Calculated properties

* freestanding TiO2 thin film with (001) surfaces and 6 cation layers derived from the orthorhombic α-PbO2-type structure (Pbcn), Miller indices referred to a 4.5 × 5.5 × 4.9 Å cell, 2×1 surface cell, 5 H2O adsorbed per 50 Å² cell on each surface: r2SCAN+rVV10 (remark: not checked against measurements) surface stress along the cell's 9.07 Å edge (positive if tensile) -0.88 N/m, surface stress perpendicular to the cell's 9.07 Å edge (positive if tensile) -0.79 N/m, magnitude of the shear surface stress along the cell's 9.07 Å edge 0.01 N/m